Computed values

bare Co(0001) slab, surface Co atom (bonded to 9 Co, and to 2 C of the adsorbate; 0.2 Å above the adsorbate-free surface's top heavy atom; one of 2 alike) beside intact adsorbed RuCp2, coverage 1.19 per nm²
functional: r2SCAN on r2SCAN+rVV10 geometries
remark: partly dissociated, with a bond stretched by over 18%; at best metastable, as a reacted form is lower
Bader effective charge of cobalt in the ground state: 0.12 e
q$_{Bader}$(Co) with the core hole (hole charge included): 0.01 e
Co local magnetic moment (spin part, ground state): 1.62 μB
local spin magnetic moment on Co in the core-hole state: 0.37 μB

orthorhombic RhSi (space group Pnma, No. 62), Co$_{i}$
functional: r2SCAN
net Bader charge of cobalt: -0.84 e
local magnetic moment on Co: 1.00 μB
relaxation volume: 12.2 Å3
d$_{min}$(Co-Si): 2.11 Å
d$_{min}$(Co-Rh): 2.50 Å

interstitially incorporated Co in amorphous TiSi$_2$O$_6$, charge +2, mean over cells
functional: r2SCAN
remark: a learned potential made the glass
atoms-in-molecules charge of Co at the migration TS: 1.36 e
N↑ − N↓ at the saddle point of migration: 3 μB
Co nearest-neighbor distance at the top of the migration barrier: 1.81 Å
glass strain energy at the top of the migration barrier: 3.20 eV

adsorbate-free (111) surface of CoSi$_2$ with Si/Co/Si as its top three atomic layers, surface Co atom (bonded to 7 Si, and to Cl of the adsorbate; 0.4 Å below the adsorbate-free surface's top heavy atom) beside intact adsorbed WOCl4, coverage 0.91 per nm²
functional: r2SCAN on r2SCAN+rVV10 geometries
remark: partly dissociated, with a bond stretched by over 18%; at best metastable, as a reacted form is lower
Bader effective charge of cobalt in the ground state: -0.70 e
q$_{Bader}$(Co) with the core hole (hole charge included): -0.47 e

Co dissolved interstitially in a-SiCN:H with 21% H, charge +1, mean over cells' lowest sites
functional: r2SCAN
remark: the glass is a bond-switching model; the guest binds to a flaw of the glass in some cells
Co Bader charge: 0.52 e
total magnetization: 1 μB

an extra Co atom in borophosphosilicate glass with three B and two P to 14 Si, charge +2, mean over cells' lowest sites
functional: r2SCAN
remark: the glass is a bond-switching model
Co Bader charge: 1.45 e
total magnetization: 3 μB

low-density a-SiO$_2$ with one extra Co atom, charge +2, mean over cells' lowest sites
functional: r2SCAN
remark: the glass is a bond-switching model
Co Bader charge: 1.42 e
total magnetization: 3 μB

cubic AuAl$_2$ (space group Fm$\bar{3}$m, No. 225), Co$_{Au}$
functional: r2SCAN
net Bader charge of cobalt: -4.39 e
local magnetic moment on Co: 0 μB
relaxation volume: -8.7 Å3
d$_{min}$(Co-Al): 2.43 Å